Calculated properties

r²SCAN run on In2Al2SeS3 (space group Cm) finished: near-Fermi-level density of states (DOS, window half-width ≈ 0.4 eV) = 0.065 states/eV per atom